Calculated properties

Compound & Symmetry & Case & Theory & Remark & Result & measured \\
\hline
Rb2CdSnS4 & C2/c, monoclinic & - & r2SCAN & - & average volume per atom 30.3 A^3/atom & - \\
YHfN2 & P4/mmm & - & r2SCAN & - & B0 219 GPa & - \\
U4Zr5C9 & P-31m, trigonal & (2-1-12) facet & r2SCAN & - & work function 3.04 eV & - \\
LiSr4BiTe3 & Pnma, orthorhombic & (110) facet & r2SCAN+rVV10 & perhaps lowered by a distortion & surface energy per unit area 0.64 J/m^2 & - \\
inverse spinel NFO & Imma, orthorhombic & - & r2SCAN & - & magnetic moment per atom 0.29 μB per atom & NiFe2O4 (inverse spinel, Fd-3m): saturation moment per atom = 0.329 μB (extrapolated to 0 K) \\
Ba11Ir4O24 & I41/a & - & r2SCAN & - & enthalpy of formation -2.17 eV per atom & - \\
Y5Si3C & P63/mcm, hexagonal & (20-21) facet & r2SCAN & - & surface energy per unit area 1.20 J/m^2 & - \\
W2Be3Si & R-3m, rhombohedral & - & r2SCAN & - & B0 239 GPa & - \\
Li3SiS & R-3m, rhombohedral & - & r2SCAN & - & enthalpy of formation -0.94 eV per atom & - \\
pyrope garnet Mg3Al2Si3O12 & - & Na interstitial defect (Na_i) & r2SCAN, against HSE06's band edges & - & donor depth below Ec 0.68 eV; acceptor ionisation energy (EA − EV) 6.37 eV; min(ET − EV, EC − ET) for the deepest defect level 0.68 eV & - \\
SrCu2SiS4 & I-42m & - & r2SCAN & - & average volume per atom 19.7 A^3/atom & - \\
ordered NiGe0.75Si0.25 & P21/m, monoclinic & (011) facet, spin polarization neglected & r2SCAN & - & work function 4.68 eV & - \\
Zr2Ni2Cu5 & C2/m, monoclinic & - & PBEsol & - & average vacancy-set energy 1.65 eV & - \\
LaAuAl3 & I4mm, tetragonal & - & r2SCAN & - & magnetic moment per atom 0.00 μB per atom & - \\
CuCd2InS4 & I-42m, tetragonal & - & r2SCANh & - & enthalpy of formation -0.75 eV per atom & - \\
Zn7AlOF15 & Pmm2, orthorhombic & - & r2SCAN+rVV10 & - & density 4.89 g cm⁻³; energy above the convex hull of competing phases 36 meV per atom; E_coh per atom 4.04 eV per atom & - \\